Computed values

According to r²SCAN, an O atom (bonded to 1 In and 2 Ga; 3.39 Å from the defect) at interstitial H (charge -1; as H on metal; nearest metals Ga at 1.6 Å, Zn at 2.5 Å, Zn at 2.8 Å, Ga at 3.1 Å and Ga at 3.2 Å) in a-InGaZnO4 (cooling rate 270 K/ps) (remark: not checked against measurements; a learned potential made the glass; usually not the lowest form at this charge; without the cell's charged background, about 0.2 eV higher per unit of positive charge; with the core hole its sign may differ) has an initial-state O 1s binding-energy shift (relative to its element's mean in the defect-free film) of 0.02 eV and an initial-state O 1s binding-energy shift (relative to the same atom without the defect) of -0.02 eV.